Simulation summary

microporous SiO$_{2}$ (IZA code ATO) at 341 K under a pressure of 2 bar
functional: PBE-D3(BJ)
excess energy over the quartz structure: 8.5 kJ/mol per T